NaBCl4 (space group I-42m) by r2SCAN shifted to the HSE06 gap -> optical absorption edge at 1 μm⁻¹ (direct transitions only) 7.82 eV, calculated E_onset − Eg 1.07 eV, optical absorption edge at 10 μm⁻¹ (direct transitions only) 8.27 eV, α at 589 nm (direct transitions only) 0.00 per μm, ideal solar cell efficiency for a 0.5 μm thick absorber with direct absorption only 0.0 %
hexagonal barium aluminum oxide (space group P63) by r2SCAN shifted to the HSE06 gap -> optical absorption edge at 1 μm⁻¹ (direct transitions only) 6.61 eV, calculated E_onset − Eg 0.81 eV, optical absorption edge at 10 μm⁻¹ (direct transitions only) 7.24 eV, α at 589 nm (direct transitions only) 0.00 per μm, ideal solar cell efficiency for a 0.5 μm thick absorber with direct absorption only 0.0 %
Cs5TaO4Cl2 (space group Amm2) by r2SCAN+rVV10 shifted to the HSE06 gap -> optical absorption edge at 1 μm⁻¹ (direct transitions only) 6.01 eV, calculated E_onset − Eg 0.67 eV, optical absorption edge at 10 μm⁻¹ (direct transitions only) 6.71 eV, α at 589 nm (direct transitions only) 0.00 per μm, ideal solar cell efficiency for a 0.5 μm thick absorber with direct absorption only 0.0 %
calcium zirconium fluoride (CaZr2F10) (space group C2/c) by r2SCAN shifted to the HSE06 gap -> optical absorption edge at 1 μm⁻¹ (direct transitions only) 8.63 eV, calculated E_onset − Eg 0.43 eV, optical absorption edge at 10 μm⁻¹ (direct transitions only) 8.98 eV, α at 589 nm (direct transitions only) 0.00 per μm, ideal solar cell efficiency for a 0.5 μm thick absorber with direct absorption only 0.0 %
C22H14O (space group P-1) by r2SCAN+rVV10 shifted to the HSE06 gap -> optical absorption edge at 1 μm⁻¹ (direct transitions only) 3.29 eV, calculated E_onset − Eg 0.07 eV, optical absorption edge at 10 μm⁻¹ (direct transitions only) 3.38 eV, α at 589 nm (direct transitions only) 0.00 per μm, ideal solar cell efficiency for a 0.5 μm thick absorber with direct absorption only 2.1 %
Bi4O5F2 (space group P-1) by r2SCAN shifted to the HSE06 gap+SOC -> optical absorption edge at 1 μm⁻¹ (direct transitions only) 3.32 eV, calculated E_onset − Eg 0.25 eV, optical absorption edge at 10 μm⁻¹ (direct transitions only) 3.58 eV, α at 589 nm (direct transitions only) 0.00 per μm, ideal solar cell efficiency for a 0.5 μm thick absorber with direct absorption only 2.0 %
rubidium actinium bismuth selenide (Rb3Ac2BiSe6) (space group C2/m) by r2SCAN+rVV10 shifted to the HSE06 gap -> optical absorption edge at 1 μm⁻¹ (direct transitions only) 3.63 eV, calculated E_onset − Eg 0.13 eV, optical absorption edge at 10 μm⁻¹ (direct transitions only) 3.67 eV, α at 589 nm (direct transitions only) 0.00 per μm, ideal solar cell efficiency for a 0.5 μm thick absorber with direct absorption only 0.7 %
Mg14ZnVO16 (space group Pmmm) by r2SCAN+U shifted to the HSE06 gap -> optical absorption edge at 1 μm⁻¹ (direct transitions only) 5.12 eV, calculated E_onset − Eg 2.23 eV, optical absorption edge at 10 μm⁻¹ (direct transitions only) 5.22 eV, α at 589 nm (direct transitions only) 0.00 per μm, ideal solar cell efficiency for a 0.5 μm thick absorber with direct absorption only 0.2 %
C9H14N3O10S3Tb (space group P-1) by r2SCAN+rVV10 shifted to the HSE06 gap (remark: 4f levels left out) -> optical absorption edge at 1 μm⁻¹ (direct transitions only) 4.50 eV, calculated E_onset − Eg 0.02 eV, optical absorption edge at 10 μm⁻¹ (direct transitions only) 4.51 eV, α at 589 nm (direct transitions only) 0.00 per μm, ideal solar cell efficiency for a 0.5 μm thick absorber with direct absorption only 0.0 %
C11H12ClO4P (space group P-1) by r2SCAN+rVV10 shifted to the HSE06 gap -> optical absorption edge at 1 μm⁻¹ (direct transitions only) 3.53 eV, calculated E_onset − Eg 0.01 eV, optical absorption edge at 10 μm⁻¹ (direct transitions only) 4.05 eV, α at 589 nm (direct transitions only) 0.00 per μm, ideal solar cell efficiency for a 0.5 μm thick absorber with direct absorption only 1.1 %
KSrAsCl6 (space group P312) by r2SCAN+rVV10 shifted to the HSE06 gap -> optical absorption edge at 1 μm⁻¹ (direct transitions only) 4.53 eV, calculated E_onset − Eg 0.08 eV, optical absorption edge at 10 μm⁻¹ (direct transitions only) 4.59 eV, α at 589 nm (direct transitions only) 0.00 per μm, ideal solar cell efficiency for a 0.5 μm thick absorber with direct absorption only 0.0 %
magnesium iron tantalum oxide (Mg2FeTaO6) (space group P21/m) by r2SCAN+U shifted to the HSE06 gap -> optical absorption edge at 1 μm⁻¹ (direct transitions only) 3.88 eV, calculated E_onset − Eg 0.20 eV, optical absorption edge at 10 μm⁻¹ (direct transitions only) 3.95 eV, α at 589 nm (direct transitions only) 0.00 per μm, ideal solar cell efficiency for a 0.5 μm thick absorber with direct absorption only 0.2 %